DFT results

Compound & Space group & System & Theory & Remark & Result \\
\hline
TiMo2RuN4 & P-3m1 & C substituting for N (next to 3 Mo and 3 Ti), 1 in 16 & HSE & doubtful: the cells may differ in a second way, such as a distortion that only some of them made, so their differences needn't come from the stated change & mean density of states in a window of roughly ±0.4 eV centred on E$_{F}$ 0.403 states/eV per atom \\
SnGeSi$_{4}$ & P3m1 & Ga$_\text{Ge}$ (next to 1 Ge and 3 Si), site fraction 1/6 & HSE & - & mean density of states in a window of roughly ±0.4 eV centred on E$_{F}$ 0.066 states/eV per atom \\
MgNi$_{4}$Zn & F$\bar{4}$3m & Ag$_\text{Zn}$, site fraction 1/4 & DFT-LDA & - & mean density of states in a window of roughly ±0.4 eV centred on E$_{F}$ 0.949 states/eV per atom \\
Pd$_{4}$BiSe & C2/m & - & MS-PBEl & - & mean density of states in a window of roughly ±0.4 eV centred on E$_{F}$ 0.497 states/eV per atom \\
Y$_{6}$BiSe$_{5}$ & C2/m & N$_\text{i}$[0], supercell size: 36 atoms & r²SCAN+SOC & - & mean density of states in a window of roughly ±0.4 eV centred on E$_{F}$ 0.399 states/eV per atom \\
MgRh6SiAs3 & P-6m2 & neutral Mg-on-As antisite, 33-atom cell & r²SCAN+SOC & - & mean density of states in a window of roughly ±0.4 eV centred on E$_{F}$ 0.426 states/eV per atom \\
Zr$_{3}$PdZn$_{8}$ & Cm & - & DFT-LDA & - & mean density of states in a window of roughly ±0.4 eV centred on E$_{F}$ 0.617 states/eV per atom \\
Sc$_{6}$PTe$_{3}$Se$_{2}$ & C2/m & V$_\text{Te}$[0] (site 1 of 2), supercell size: 36 atoms & BLYP & - & mean density of states in a window of roughly ±0.4 eV centred on E$_{F}$ 0.567 states/eV per atom \\
Hf$_{5}$Co$_{2}$Sb & Fmmm & Mo$_\text{Hf}$ (3-fold site), site fraction 1/20 & r²SCAN & - & mean density of states in a window of roughly ±0.4 eV centred on E$_{F}$ 0.879 states/eV per atom \\
KTiS2 & R3m & neutral K vacancy, 28-atom cell & DFT-LDA & - & mean density of states in a window of roughly ±0.4 eV centred on E$_{F}$ 0.667 states/eV per atom \\
Ru2B3 & P63/mmc & - & optB86b-vdW & - & mean density of states in a window of roughly ±0.4 eV centred on E$_{F}$ 0.214 states/eV per atom \\
Ta$_{4}$AuC$_{2}$As & P$\bar{6}$m2 & Si$_\text{As}$, site fraction 1/4 & rev-vdW-DF2 & - & mean density of states in a window of roughly ±0.4 eV centred on E$_{F}$ 0.377 states/eV per atom \\
MgPtPdAg & Pmmm & neutral Ag vacancy, 32-atom cell & r²SCAN & - & mean density of states in a window of roughly ±0.4 eV centred on E$_{F}$ 0.376 states/eV per atom \\
Ca3ZnO & R-3m & - & GGA-PBEsol & - & mean density of states in a window of roughly ±0.4 eV centred on E$_{F}$ 0.627 states/eV per atom \\
Ba$_{2}$Ga$_{3}$Sn$_{5}$ & C222 & - & HSE & - & mean density of states in a window of roughly ±0.4 eV centred on E$_{F}$ 0.355 states/eV per atom \\
YSi2 & P6/mmm & Bi substituting for Si, 1 in 16 & OFR2 & - & mean density of states in a window of roughly ±0.4 eV centred on E$_{F}$ 0.497 states/eV per atom \\
Y$_{8}$Si$_{5}$As & I$\bar{4}$ & - & DFT-LDA & - & mean density of states in a window of roughly ±0.4 eV centred on E$_{F}$ 0.600 states/eV per atom \\
Ti5GaSb2 & I4/mcm & neutral Sb vacancy, 32-atom cell & r²SCAN+SOC & - & mean density of states in a window of roughly ±0.4 eV centred on E$_{F}$ 0.883 states/eV per atom \\
SrRuFeGe2 (strontium ruthenium iron germanide) & I-4m2, tetragonal & - & HSE & - & mean density of states in a window of roughly ±0.4 eV centred on E$_{F}$ 0.303 states/eV per atom; DOS spin polarization near E$_{F}$ 19.28 %; largest single-site spin moment (m$_{max}$) 3.027 μB \\
ScAg5 & F-43m & - & GGA-PBEsol & - & mean density of states in a window of roughly ±0.4 eV centred on E$_{F}$ 0.557 states/eV per atom \\
BaPt$_{3}$ & C2/m & V$_\text{Pt}$[0] (site 3 of 3), supercell size: 36 atoms & BEEF-vdW & - & mean density of states in a window of roughly ±0.4 eV centred on E$_{F}$ 0.581 states/eV per atom \\
CsScUSe$_{5}$ & Cmcm & Sc$_\text{i}$[0], supercell size: 32 atoms & GGA-PBEsol & - & mean density of states in a window of roughly ±0.4 eV centred on E$_{F}$ 0.927 states/eV per atom; DOS spin polarization near E$_{F}$ 74.27 %; total magnetization of the cell 10.67 μB; largest single-site spin moment (m$_{max}$) 2.200 μB \\
Nb$_{2}$Mn$_{3}$Si & P6$_{3}$/mmc & - & HSE & - & mean density of states in a window of roughly ±0.4 eV centred on E$_{F}$ 0.594 states/eV per atom; DOS spin polarization near E$_{F}$ 15.80 %; largest single-site spin moment (m$_{max}$) 3.848 μB \\
CoPdAs$_{6}$ & C2/m & - & GGA-PBEsol & doubtful & mean density of states in a window of roughly ±0.4 eV centred on E$_{F}$ 0.384 states/eV per atom \\